[DFT-r2SCAN] ordered Sn0.5Ge0.25Si0.25 (P3m1), neutral Ge vacancy (V_Ge) (next to 4 Sn), 32-atom simulation cell: average DOS within approximately ±0.4 eV of the Fermi level = 0.235 states/eV per atom
[DFT-PBE] CaN2 (I4/mmm), neutral N vacancy, 24-atom cell: average DOS within approximately ±0.4 eV of the Fermi level = 0.483 states/eV per atom
[WC] B1 hafnium nitride: average DOS within approximately ±0.4 eV of the Fermi level = 0.305 states/eV per atom
[LAK] TaSi2C3 (P3m1), neutral Ta vacancy (V_Ta) (site 1 of 2), 48-atom simulation cell: average DOS within approximately ±0.4 eV of the Fermi level = 0.156 states/eV per atom